DFT results

Compound  Symmetry  Theory  Electric field gradient Vzz at Os [×10²¹ V/m²]  ηQ(Os)  Magnitude of the Os quadrupole coupling constant [MHz]  max. NQR freq. (Os) [MHz]
OsSe2Cl12  Fdd2  r2SCAN+rVV10  32.5  0.62  677  360